crystal & space group & system & method & remark & result \\
\hline
Ge(111), with one F on each top Ge atom & - & etch step (*Ge)3GeF + H2O(g) → (*Ge)3Ge(OH) + HF(g) (H2O replacing F), 1.25 nm² cell & ωB97M-V//r2SCAN+rVV10 & not checked against measurements & reactant adsorption energy before reaction (negative means binding) -0.58 eV; overall reaction energy, separated reactants to separated products 0.12 eV; reaction energy from the separated reactants to the adsorbed products, before desorption -0.33 eV; product desorption energy 0.45 eV \\
the reaction TaI5* → TaI4* + I* on Al-terminated Al3Ta(110) precovered with 5.7 I per nm² & - & 1.4 nm² cell & optB88-vdW//rev-vdW-DF2 & the same calculation in rev-vdW-DF2 missed its lab check on clean surfaces' barriers; the layer rearranges into a higher form than its reference, and a lower one may exist; no saddle was found on the path; it binds differently on the clean surface & E_max(covered) − E_max(clean) along the proposed path, each referenced to the gas 2.19 eV \\
H2O2 on Rh(111) with 1.3 hfac nm⁻² preadsorbed & - & 1.57 nm² cell, hfac: hexafluoroacetylacetonate & rev-vdW-DF2 & an adsorbed state may be short-lived & adsorbate net charge from Bader charge analysis 0.07 e; adsorbate-induced work function change -0.25 eV; highest harmonic wavenumber of the adsorbate 3585 1/cm \\
gaseous GeF4(NHMe2) & - & name: (dimethylamine)tetrafluorogermanium & binary-encounter-Bethe (BEB) theory on Hartree-Fock orbitals with an ωB97M-V threshold & this method missed its lab check & maximum total EI cross section 12.9 Å² \\
gas-phase dissociative ionization e⁻ + GeMe3(dmp) → GeMe3⁺ + dmp + 2 e⁻ & - & dmp: 3-dimethylaminopropyl & ωB97M-V//ωB97X-D3(BJ) & not checked against measurements & 0 K thermochemical threshold energy 9.57 eV \\
gas-phase dissociative ionization e⁻ + Se(OH)(OtBu) → Se(OtBu)⁺ + OH + 2 e⁻ & - & - & CCSD(T)//ωB97X-D3(BJ) & not checked against measurements & 0 K thermochemical threshold energy 11.14 eV \\
amorphous In-Zn-O with In:Zn = 5:1 & - & In atom (bonded to 4 O; 3.95 Å from the defect) at interstitial H (charge -1; as H on metal; nearest metals In at 1.8 Å, In at 2.3 Å, In at 2.4 Å, In at 3.6 Å and In at 3.7 Å) & LAK on r2SCAN geometries & such values missed their lab check, which had only other elements; a learned potential made the glass; usually not the lowest form at this charge; includes a lasting rearrangement of the glass & nuclear quadrupole interaction constant C_Q(¹¹⁵In) 235 MHz \\
4H-carborundum & - & substitutional Mg on the Si site complexed with the F interstitial, 4H polytype, charge -1, C1 but nearly Cs symmetry, local vibrational mode: the highest of 6 found about its light atoms, mainly a stretch of C-F & PBEsol at r2SCAN's lattice & the structure changed as it relaxed; further local modes may be missing & harmonic frequency ω 996 1/cm \\
the reactant complex of the gas-phase protolysis MoOCl3F + HF → MoOCl2F2 + HCl & - & singlet & ωB97M-V//ωB97X-D3(BJ) & not checked against measurements & H − H(separated reactants) at 298 K -29.2 kJ mol⁻¹ \\
reaction Sc(N(CH3)2)3* → Sc(N(CH3)2)2* + N(CH3)2* on Al/Sc-terminated Al3Sc(111) precovered with 3.4 N(CH3)2 per nm² & - & surface cell area 2.03 nm² & r2SCAN+rVV10//rev-vdW-DF2 & the same calculation in rev-vdW-DF2 missed its lab check on clean surfaces' barriers; the layer rearranges into a higher form than its reference, and a lower one may exist; an adsorbed state may be short-lived & E_a from the adsorbed reactant 1.21 eV \\
monoclinic zirconium(IV) oxide & P2_1/c & substitutional Ca on the Zr site complexed with substitutional Si on the Zr site, charge -1, spin 1/2, about C1 symmetry, nucleus: Zr with 7 O at 2.03 to 2.24 Å, 2.22 Å from the atom with the most spin & DD-PBE0 on HSE06 geometries & this charge is never the stable one; the isotropic part is numerically unsure by about 3 MHz; the isotropic part lacks core polarization & isotropic hyperfine parameter a for zirconium-91 6.83 MHz \\
aluminium nitride (AlN) & - & substitutional Ge on the Al site complexed with substitutional Ti on the Al site, charge +1, spin 1/2, about Cs symmetry, nucleus: Ti with 4 N at 1.95 to 2.11 Å, part of the defect and with the most spin & HSE & not checked against measurements & e²qQ/h of ⁴⁷Ti -36.1 MHz; EFG asymmetry (V_xx − V_yy)/V_zz 0.15 \\
bixbyite yttrium sesquioxide & - & substitutional Sb on the Y site, Y sublattice position coordinated by 6 O atoms, mean separation 2.28 Å, total spin magnetization 1 μB (charge state -3), 0 μB (charge state -4) & HISS & it has rearranged away from the named sites; one charge is never the lowest (negative U); the same atoms are lower as another defect; the host also self-traps holes; such values missed their lab check & vertical emission energy for radiative capture of a hole by the defect in charge state -4 4.65 eV \\
gas-phase reaction Ru(C2H5)Cp(CO)2 + Si(NH2)(OSiH3)3 → Ru(NHSi(OSiH3)3)Cp(CO)2 + C2H6 & - & second reactant: a molecular model of an amino group on oxide; surface modeled: silicon oxynitride & ωB97X-D3(BJ) & - & TS entropy at 298 K and 1 bar relative to separated reactants (singlet pathway, step 2 of 3) -202.1 J/(mol K); ΔZPVE (TS minus isolated reactants, singlet PES, step 2 of 3) 4.1 kJ mol⁻¹ \\
gas-phase oxidative addition Ir(MeCp) + GeH4 → IrH(GeH3)(MeCp) & - & - & collision theory for hard spheres 5 Å across & not checked against measurements; no saddle was found, and the real rate may be far lower; needs a change of spin, so may be far slower; may be far slower at low pressure & upper-bound log10 k_inf (singlet pathway, T = 100 °C, k_inf in cm3 molecule-1 s-1) -9.5; upper-bound log10 k_inf (singlet pathway, T = 200 °C, k_inf in cm3 molecule-1 s-1) -9.5; upper-bound log10 k_inf (singlet pathway, T = 300 °C, k_inf in cm3 molecule-1 s-1) -9.5; upper-bound log10 k_inf (singlet pathway, T = 400 °C, k_inf in cm3 molecule-1 s-1) -9.4 \\
Si-N bond scission by aqueous H3PO4 in SiF3-N(SiH3)2 (a model cluster for Si3N4) & - & 1 extra explicit H2O, 1 M etchant, associative mechanism & r2SCAN-D4/SMD//B3LYP-D4 & this method missed its lab check; ωB97M-V's Si-N barriers are far below those from measured etch rates & activation free energy at 25 °C (largest rise from the reactants or any earlier minimum) 32.2 kJ mol⁻¹; base-10 logarithm of the per-bond Eyring rate in s⁻¹ at 25 °C and an etchant concentration of 1 mol L⁻¹ 7.2 \\
amorphous 1:3:6 indium-gallium-zinc oxide & - & Zn atom (bonded to 4 O; 3.81 Å from the defect) at interstitial H (charge -1; as a hydroxyl; nearest metals Zn at 2.4 Å, Ga at 2.4 Å, Ga at 2.6 Å, Ga at 2.8 Å and Zn at 3.1 Å) & HSE06 on r2SCAN geometries & such values missed their lab check; a learned potential made the glass; metals trap two of the electrons, and in HSE06 such forms are almost never as stable as charge +1 & nuclear quadrupole coupling constant C_Q of ⁶⁷Zn 21.0 MHz \\
ruthenium monoaluminide (RuAl) & Pm-3m & kink in the [1-11]-directed step bounding the (110) terrace, unreconstructed (6 5 -2) vicinal slab, 8.6 Å between kinks, 8.0 Å terraces, kink with a surplus of 0.5 Al atoms relative to the crystal and its terraces, 8-fold coordinated Al (neighbours within 3.09 Å) & GGA-PBEsol & - & displacement u_⊥ from the bulk lattice site (normal to the vicinal plane, positive outwards) -0.09 angstrom; average relative bond-length change Δd/d_bulk -1.5 % \\
amorphous 10:1:1 indium-gallium-zinc oxide & - & In atom (bonded to 6 O; 3.91 Å from the defect) at interstitial H (charge +1; as a hydroxyl; nearest metals Zn at 2.5 Å, In at 2.7 Å, In at 2.8 Å, In at 2.8 Å and In at 3.4 Å) & LAK on r2SCAN geometries & such values missed their lab check, which had only other elements; a learned potential made the glass & nuclear quadrupole interaction constant C_Q(¹¹⁵In) -168 MHz \\
Al3Ni2 & P-3m1 & substitutional Mo on the Ni site & r²SCAN & - & Bader charge on Mo -3.10 e; local magnetic moment on Mo 0 μ_B; Ω_rel 11.8 Å3; shortest molybdenum-aluminum distance 2.50 angstrom; shortest molybdenum-nickel distance 2.71 angstrom \\
*Al(CH3)2 + *RhCl3 → *Al(CH3)2Cl + *RhCl2 on the mixed Al/Rh-terminated RhAl(110) surface & - & - & r2SCAN+rVV10//rev-vdW-DF2 & the same calculation in rev-vdW-DF2 missed its lab check; close to its periodic image, so may depend on the cell's size; no saddle, as the path falls straight to the products & top of the proposed energy profile, referenced to the individually adsorbed reactants 0.07 eV \\
gaseous RhH(GeH3)Cl(CO)2 & - & - & ωB97X-D3(BJ) & - & μ_tot 4.01 D \\
Zn2SnO4 (P4122) with H on 3.12% of the O sites (1.5×10²¹ cm⁻³) & - & periodic array of neutral dopants, site beside 3 Zn and 1 Sn, at the undoped r2SCAN lattice, site symmetry 1, no spin-orbit coupling & HSE06 on r2SCAN geometries & this method missed its lab check & conduction-electron optical mass m_opt 0.535 mₑ; intraband plasma frequency 1.99 eV \\
single Zr adatom at a close-packed step on vicinal Mo(110) & - & - & transition-state theory on r2SCAN+rVV10 & this method missed its lab check on barriers; the slab's magnetism may be an artefact & per-path rate constant for interlayer hopping down the step at 25 °C 4.6e-13 s⁻¹; per-path rate constant for interlayer hopping down the step at 100 °C 4.5e-08 s⁻¹; per-path rate constant for interlayer hopping down the step at 250 °C 0.022 s⁻¹; per-path rate constant for interlayer hopping down the step at 400 °C 30 s⁻¹ \\
diffusion of the Si self-interstitial along the coincidence interface of Si-terminated CoSi2(111) with N-terminated WC-type TaN(0001) & - & 7:12 coincidence cell, rotation angle 10.9°, TaN strained by -2.2% and -2.2% & RPBE & the same calculation in r2SCAN missed its lab check; an idealized interface; the defect's lowest form includes an antisite, and might come apart; a lower structure may exist; the clean interface may be only metastable & point-defect segregation energy from bulk CoSi2 (negative if exothermic) -1.91 eV \\
alpha-quartz germanium(IV) oxide & - & substitutional Al on the Ge site, net magnetization 2 μB (q = +1), 1 μB (q = 0), metastable geometry for q = 0 & HISS & such values missed their lab check & full width at half maximum of the emission band at 0 K for electron capture at charge +1 0.65 eV \\
gas-phase dissociation Nb(O)HEt2 → Nb(O)HEt + C2H5 & - & - & PBE0-D3(BJ)//ωB97X-D3(BJ) & not checked against measurements & bond cleavage energy at 0 K 2.76 eV \\
α-quartz SiO2(0001) with a geminal silanol surface concentration of 9.7 × 10¹⁴ cm⁻² & - & surface O atom (bonded to Si, and to Al of the adsorbate; accepting an H bond from O; 0.2 Å below the adsorbate-free surface's top heavy atom) beside the adsorbed product of the step O-H* + AlMe3 → O-AlMe2* + CH4, at a coverage of 0.70/nm² & HSE06 ΔSCF on r2SCAN+rVV10 geometries & its lab check passed, but had no case like this; the product may have lower forms & O 1s binding energy (referenced to the vacuum level of the adsorbate-free surface, calibrated to one measured line) 536.69 eV; oxygen 1s core-electron binding energy shift (ΔCEBE) from the same level in the substrate -1.29 eV \\
Si dangling bond with three Si back-bonds in the near-interface region of Si(001) covered by Al2O3 & - & 0.5 Å into the Si from interface 2, the lower (001) face of Si against Al2O3, total charge 0, reaction: Si-F + H2O → Si-OH + HF & r2SCAN+rVV10 & one path at one site in one model; not checked against measurements & barrier for the forward reaction 1.34 eV; E_TS − E_FS 1.01 eV; total-energy change from initial to final state 0.32 eV \\
CH3C(CH)OH(ads) → CH3C(C)OH(ads) + H(ads) on the Ir(100) surface & - & - & harmonic transition-state theory on RPBE//rev-vdW-DF2 & - & log10 of the rate constant of the forward reaction in s⁻¹ at 200 °C 7.7; log10 of the rate constant of the forward reaction in s⁻¹ at 300 °C 8.8; log10 of the rate constant of the forward reaction in s⁻¹ at 400 °C 9.5; log10 k_b (s⁻¹ per site, unit coverages) at 300 °C -0.3 \\
hafnium(IV) silicate (HfSiO4) & I4_1/amd & substitutional Co on the Hf site, charge +1, spin 3, about C1 symmetry, nucleus: O with 1 Si at 1.63 Å, 1 Co at 1.97 Å and 1 Hf at 2.25 Å, 1.97 Å from the atom with the most spin & HSE & a lower, rearranged state exists; the ground state is unsure; the sign means little, as η is near 1 & electric quadrupole interaction constant eQV_zz/h of O-17 -3.09 MHz; EFG asymmetry (V_xx − V_yy)/V_zz 0.95 \\
silicon carbodiimide nitride (Si2CN4) & Aea2 & substitutional Li on the Si site, μ_Li = -1.95 eV and μ_Si = -2.98 eV, referenced to the elements & r2SCAN with HSE06 band edges & the host itself is unstable; the chemical potentials are unsure; not checked against measurements & defect formation energy ΔH_D,q (q = -1, E_F = E_V) 7.47 eV \\